Simulation summary

crystal  system  method  remark  Zn 2p3/2 core-level binding energy (CLBE, from the surface's pre-adsorption vacuum level, aligned to one measured peak) [eV]
wurtzite (B4) ZnO with a bare (10-10) surface  surface Zn atom (bonded to 3 O, and to C of the adsorbate; 0.3 Å above the adsorbate-free surface's top heavy atom; one of 2 alike) beside the adsorbed product of the step AlMe2* → AlMe* + Me* (earlier: AlMe3 monomer dissociates at its bond to Me), coverage 0.75 per nm²  HSE06 ΔSCF on r2SCAN+rVV10 geometries  its lab check passed, but had no case like this; its calibration, in a metal, may not carry over; the product may have lower forms  1026.08